First-principles data

deposition of solid Mo from gaseous MoO2Cl2 and CH3CH2OH by MoO2Cl2 + 3 CH3CH2OH → Mo + 3 CH3CHO + 2 HCl + 2 H2O, with all other species gaseous by r2SCAN+rVV10//rev-vdW-DF2 (remark: this method missed its lab check, putting depositions too far uphill) -> electronic reaction energy ΔE_r 3.40 eV, free energy of reaction, ΔG_r, at 200 °C and a partial pressure of 1 bar for each gas 0.89 eV, free energy of reaction, ΔG_r, at 300 °C and a partial pressure of 1 bar for each gas 0.46 eV, free energy of reaction, ΔG_r, at 400 °C and a partial pressure of 1 bar for each gas 0.02 eV